We ran r2SCAN+D3(BJ)-ATM on Ba2LaRuS5O [I4mm] (remark: not the ground state; doubtful: it includes the strain energy of another functional's geometry) and found that its alloy formation enthalpy from the Fm-3m parent compounds Ba$_2$LaRuO$_6$ and Ba$_2$LaRuS$_6$ is 7.801 meV/atom.